Task: estimate the HSE06 on r2SCAN geometries result for an O atom (bonded to 2 In and 1 Ga; 2.89 Å from the defect) at interstitial H (charge -1; as a hydroxyl; nearest metals Zn at 2.5 Å, Ga at 2.6 Å, Zn at 2.6 Å, Ga at 2.8 Å and In at 2.8 Å) in amorphous InGaZnO4 (cooled at 270 K/ps) (remark: such values missed their lab check; a learned potential made the glass; it may ionize in a larger cell; metals trap two of the electrons, and in HSE06 such forms are almost never as stable as charge +1).
Answer: electric quadrupole coupling constant C_Q of the O-17 nucleus 4.01 MHz